DFT results

crystal & system & functional & remark & local s spin magnetization inside the PAW sphere [electrons] & on-site p spin magnetisation within the PAW radius [electrons] \\
\hline
amorphous InGaZnO4 (a-InGaZnO4) & O atom (neighbours Ga at 1.85 Å (which has 4 O), Zn at 1.94 Å (4 O), Zn at 1.98 Å (4 O); 2.39 Å from the defect) at interstitial H (charge 0; as H on metal; nearest metals Zn at 2.0 Å, Ga at 2.3 Å, Ga at 2.5 Å, Zn at 2.6 Å and Zn at 2.7 Å) & r²SCAN & a learned potential made the glass; the structure isn't a minimum in HSE06; this form is never the stable one in HSE06 & 0.003 & 0.049 \\